ScInAl2N4 in C2/m, +1.6% biaxial strain in the (100) plane, other dimensions held by r2SCAN -> elastic strain energy 8.819 meV/atom, avg. in-plane stress (+ = tension) 8.790 GPa
RaSr$_2$Se$_3$ in P$\bar{3}$m1, under biaxial strain of +1% in the (11$\bar{2}$0) plane by r2SCAN -> elastic strain energy 1.644 meV/atom, avg. in-plane stress (+ = tension) 0.779 GPa
Sr$_2$Au$_3$Ge in R$\bar{3}$m, under biaxial strain of +0.75% in the (0001) plane by MACE-MPA-0 (machine-learned potential) -> elastic strain energy 0.512 meV/atom, avg. in-plane stress (+ = tension) 0.465 GPa
CaN$_2$Cl$_2$ in C2/m, under biaxial strain of +2.4% in the (001) plane by rVV10 -> elastic strain energy 2.924 meV/atom, avg. in-plane stress (+ = tension) 0.769 GPa
HgZn3STe3 in P3m1, +1.6% biaxial strain in the (10-10) plane by Stillinger-Weber (force field) -> elastic strain energy 3.751 meV/atom, avg. in-plane stress (+ = tension) 1.363 GPa
wurtz-stannite Ag$_2$CdSiS$_4$, under biaxial strain of +2.4% in the (010) plane by PBEsol -> elastic strain energy 6.286 meV/atom, avg. in-plane stress (+ = tension) 1.985 GPa
Ca$_6$S$_5$Se in C2/m, under uniaxial strain of -3% in the [100] direction, other dimensions fixed by r2SCAN -> elastic strain energy 7.834 meV/atom, uniaxial stress (+ tensile, − compressive) -3.652 GPa
CsAgSnCl$_6$ in P312, sheared by +4.5% between the [11$\bar{2}$0] and [1$\bar{1}$00] axes by LDA -> elastic strain energy 0.674 meV/atom, shear stress τ 0.156 GPa
InGaAsP in P$\bar{4}$m2, +1.5% axial strain in the [001] direction by PBEsol -> elastic strain energy 1.160 meV/atom, uniaxial stress (+ tensile, − compressive) 1.052 GPa
ordered Mg$_{0.75}$Zn$_{0.25}$O in Pm$\bar{3}$m, -4.5% axial strain in the [111] direction by PBEsol -> elastic strain energy 18.81 meV/atom, uniaxial stress (+ tensile, − compressive) -13.46 GPa
Ruddlesden-Popper Sr$_2$TiO$_4$, under biaxial strain of +1.5% in the (110) plane by SCAN+rVV10 -> elastic strain energy 4.875 meV/atom, avg. in-plane stress (+ = tension) 4.115 GPa
ordered Ge$_{0.125}$Si$_{0.875}$ in Pmm2, under uniaxial strain of +3% in the [001] direction, other dimensions fixed by PBEsol -> elastic strain energy 8.459 meV/atom, uniaxial stress (+ tensile, − compressive) 4.407 GPa
ordered BeS$_{0.5}$Se$_{0.5}$ in P$\bar{4}$m2, -1.6% axial strain in the [110] direction by PBEsol+D3(BJ) -> elastic strain energy 1.430 meV/atom, uniaxial stress (+ tensile, − compressive) -1.734 GPa
ordered PtS$_{1.5}$Te$_{0.5}$ in P3m1, under biaxial strain of -1.5% in the (0001) plane by BEEF-vdW (remark: doubtful: it relaxed to a cell whose proportions differ from the given one's by over 8%) -> elastic strain energy 4.528 meV/atom, avg. in-plane stress (+ = tension) -2.136 GPa
15R-ZnS, under biaxial strain of -0.8% in the (0001) plane by r2SCAN -> elastic strain energy 1.275 meV/atom, avg. in-plane stress (+ = tension) -1.316 GPa
CuGaSeTe in I2$_1$2$_1$2$_1$, under biaxial strain of +0.8% in the (100) plane by PBEsol -> elastic strain energy 0.738 meV/atom, avg. in-plane stress (+ = tension) 0.608 GPa
rutile SnO2 in P42/mnm, -1.2% uniaxial strain along [100] by optB88-vdW -> elastic strain energy 0.621 meV/atom, uniaxial stress (+ tensile, − compressive) -1.284 GPa
WPt$_5$ in P$\bar{6}$2m, +3% axial strain in the [1$\bar{1}$00] direction by EAM (force field) -> elastic strain energy 5.310 meV/atom, uniaxial stress (+ tensile, − compressive) 3.193 GPa
SrPtTeO$_6$ in P312, under biaxial strain of -3% in the (0001) plane by vdW-DF3-opt1 -> elastic strain energy 21.27 meV/atom, avg. in-plane stress (+ = tension) -7.952 GPa
SnGeSSe in R3m, +1.5% biaxial strain in the (0001) plane by PET-OMAD-S (machine-learned potential) -> elastic strain energy 2.457 meV/atom, avg. in-plane stress (+ = tension) 1.018 GPa
Rb$_2$AuH$_5$ in I4mm, under biaxial strain of +1.2% in the (001) plane by PBEsol -> elastic strain energy 0.373 meV/atom, avg. in-plane stress (+ = tension) 0.260 GPa
chalcopyrite AgInTe$_2$, +1.5% axial strain in the [110] direction by PBEsol -> elastic strain energy 0.922 meV/atom, uniaxial stress (+ tensile, − compressive) 0.597 GPa
ordered InAs$_{0.25}$Sb$_{0.75}$ in Pmm2, under biaxial strain of +1% in the (001) plane by HSE06 -> elastic strain energy 1.750 meV/atom, avg. in-plane stress (+ = tension) 0.827 GPa
wurtzite AlN in P63mc, +3.38% shear strain between [0001] and [11-20] by optB88-vdW -> elastic strain energy 4.393 meV/atom, shear stress τ 3.956 GPa
CoAsO4 in C2/m, +2.4% biaxial strain in the (100) plane by r²SCAN+rVV10 -> elastic strain energy 19.05 meV/atom, avg. in-plane stress (+ = tension) 12.04 GPa
rock-salt CaO in Fm-3m, +1.5% uniaxial strain along [110] by PBEsol -> elastic strain energy 1.759 meV/atom, uniaxial stress (+ tensile, − compressive) 2.806 GPa
rock-salt PbTe in Fm$\bar{3}$m, +3.6% axial strain in the [111] direction by PBEsol -> elastic strain energy 5.468 meV/atom, uniaxial stress (+ tensile, − compressive) 1.499 GPa
SnGeSeTe in P2$_1$/m, +1% axial strain in the [010] direction by r²SCAN+rVV10 -> elastic strain energy 0.432 meV/atom, uniaxial stress (+ tensile, − compressive) 0.514 GPa
8H-SiC in P63mc, +1.5% uniaxial strain along [0001] by Vashishta (force field) -> elastic strain energy 2.568 meV/atom, uniaxial stress (+ tensile, − compressive) 5.293 GPa
Ca$_3$ZnO$_4$ in Cmmm, under uniaxial strain of -2.4% in the [001] direction, other dimensions fixed by LDA -> elastic strain energy 5.627 meV/atom, uniaxial stress (+ tensile, − compressive) -6.279 GPa
CsKBe2Br6 in Cm, +0.75% biaxial strain in the (100) plane by mBEEF -> elastic strain energy 0.255 meV/atom, avg. in-plane stress (+ = tension) 0.244 GPa
Hg$_3$SeTe$_2$ in I$\bar{4}$m2, -0.75% axial strain in the [100] direction by r2SCAN -> elastic strain energy 0.209 meV/atom, uniaxial stress (+ tensile, − compressive) -0.280 GPa